Co2Pt3Ni (P-3m1), (0001) surface, 19.3 Å film | r2SCAN+rVV10 | surface energy 1.57 J/m2
Ag2 Ca3 F8 (P2/m), (100)-oriented surface, film 13.3 angstroms in thickness | vdW-DF3-opt1 (remark: doubtful: it includes the strain energy of another functional's geometry) | surface energy 0.36 J/m2
Mo10 Ta1 (C2/m), (110)-oriented surface, film 8.3 angstroms in thickness | PET-MAD-S 1.6 (machine-learned potential) | surface energy 3.25 J/m2
Ba1 Bi1 Li1 (P6$_{3}$/mmc), (11$\bar{2}$0)-oriented surface, film 7.5 angstroms in thickness | SevenNet-0 (machine-learned potential) | surface energy 0.50 J/m2
LuAgTe2 (P-421m), (101) surface, 7.7 Å film | HSE06 | surface energy 0.42 J/m2
alpha-lithium oxide, (311)-oriented surface, film 13.8 angstroms in thickness | HISS (remark: doubtful: it includes the strain energy of another functional's geometry) | surface energy 1.64 J/m2
Fe3 Mn2 Pd1 (C2/m), (010)-oriented surface, film 5.3 angstroms in thickness | MACE-MPA-0 (machine-learned potential) | surface energy 2.07 J/m2
Al3 Ru1 Sc2 (P6$_{3}$/mmc), (10$\bar{1}$0)-oriented surface, film 9.1 angstroms in thickness | PBEsol | surface energy 1.54 J/m2
C1 N1 Ta2 (P$\bar{6}$m2), (11$\bar{2}$0)-oriented surface, film 5.9 angstroms in thickness | PET-OMAD-S (machine-learned potential) | surface energy 2.87 J/m2
Sc5Ru4Rh (P4/mmm), (110) surface, 6.7 Å film | HSE06 (remark: doubtful: it includes the strain energy of another functional's geometry) | surface energy 2.13 J/m2
Ti2Rh (I4/mmm), (001) surface, 19.4 Å film | PET-OMat-S (machine-learned potential) | surface energy 2.34 J/m2
CePtSi (I41md), (100) surface, 6.1 Å film | MACE-MPA-0 (machine-learned potential) | surface energy 1.31 J/m2